Simulation summary

[CCSD(T)//ωB97X-D3(BJ)] gas-phase dissociation AlMe2(NH2) → AlMe(NH2) + CH3 (remark: not checked against measurements): ΔE_diss(0 K) = 3.58 eV
[ωB97M-V//ωB97X-D3(BJ)] unimolecular decomposition of NH2OH(g) to HONH(g) and H(g), parent molecule: hydroxylamine (remark: not checked against measurements): ΔE_diss(0 K) = 3.55 eV
[PBE0-D3(BJ)//ωB97X-D3(BJ)] gas-phase dissociation Me2SO2 → CH3SO2CH2 + H, parent molecule: dimethyl sulfone (remark: not checked against measurements): ΔE_diss(0 K) = 4.30 eV
[CCSD(T)//ωB97X-D3(BJ)] unimolecular decomposition of IrCl2Br2(g) to IrCl2Br(g) and Br(g) (remark: not checked against measurements; a ground state's spin is unsure): ΔE_diss(0 K) = 1.68 eV
[ωB97M-V//ωB97X-D3(BJ)] gas-phase dissociation MeN=CH2 → CH3NCH + H, parent molecule: N-methylmethanimine (remark: not checked against measurements): ΔE_diss(0 K) = 4.10 eV
[r2SCAN-D4//ωB97X-D3(BJ)] dissociation of gaseous W(CO)3(NH3) into W(CO)3 and NH3 (remark: not checked against measurements): ΔE_diss(0 K) = 1.62 eV
[r2SCAN-D4//ωB97X-D3(BJ)] PtF → Pt + F (gas phase) (remark: not checked against measurements; a ground state's spin is unsure): ΔE_diss(0 K) = 3.61 eV
[PBE0-D3(BJ)//ωB97X-D3(BJ)] the gas-phase dissociation Ta(vinyl)Cl4 → Ta(vinyl)Cl3 + Cl (remark: not checked against measurements): ΔE_diss(0 K) = 3.73 eV
[ωB97M-V//ωB97X-D3(BJ)] unimolecular decomposition of AlHBr2(g) to AlBr2(g) and H(g) (remark: not checked against measurements): ΔE_diss(0 K) = 3.53 eV
[ωB97M-V//ωB97X-D3(BJ)] unimolecular decomposition of TiF4(OH2)(g) to TiF3(OH2)(g) and F(g) (remark: not checked against measurements): ΔE_diss(0 K) = 5.31 eV
[B2GP-PLYP-D3(BJ)//ωB97X-D3(BJ)] the gas-phase dissociation GaMe(SMe) → GaMe + SMe (remark: not checked against measurements): ΔE_diss(0 K) = 1.85 eV
[ωB97M-V//ωB97X-D3(BJ)] unimolecular decomposition of AlBr3(CO)(g) to AlBr2(CO)(g) and Br(g) (remark: not checked against measurements): ΔE_diss(0 K) = 4.27 eV
[PBE0-D3(BJ)//ωB97X-D3(BJ)] gas-phase dissociation Co(MeCp)(CO)2 → Co(MeCp)(CO) + CO (remark: not checked against measurements; the double hybrid and the other functionals disagree): ΔE_diss(0 K) = 1.40 eV
[ωB97M-V//ωB97X-D3(BJ)] unimolecular decomposition of Mo(SiH3)F5(g) to Mo(SiH3)F4(g) and F(g) (remark: not checked against measurements): ΔE_diss(0 K) = 3.48 eV
[ωB97M-V//ωB97X-D3(BJ)] gas-phase dissociation GeCl3(acac) → GeCl2(acac) + Cl, acac: acetylacetonato (remark: not checked against measurements): ΔE_diss(0 K) = 3.43 eV
[r2SCAN-D4//ωB97X-D3(BJ)] dissociation of gaseous AlF3(CO) into AlF3 and CO (remark: not checked against measurements): ΔE_diss(0 K) = 0.67 eV